Calculations on FeCsF6 (space group R-3m) (fixed FrFeF6 cell) with r²SCAN (remark: without LO-TO splitting) yield a maximum zone-center phonon frequency (no LO-TO splitting) of 679 cm^-1.
Calculations on PtRbO6Cl (space group P312) ([0001] axis strained uniaxially by +0.5%) with r²SCAN (remark: without LO-TO splitting) yield a maximum zone-center phonon frequency (no LO-TO splitting) of 749 cm^-1.
Calculations on TlNaO2 (space group R3m) with PET-OMAD-S (machine-learned potential) (remark: without LO-TO splitting) yield a maximum zone-center phonon frequency (no LO-TO splitting) of 423 cm^-1.
With r2SCAN+D3(BJ), we obtain for ordered HfS1.75Te0.25 (space group Pm) (remark: without LO-TO splitting) a maximum zone-center phonon frequency (no LO-TO splitting) of 335 cm^-1.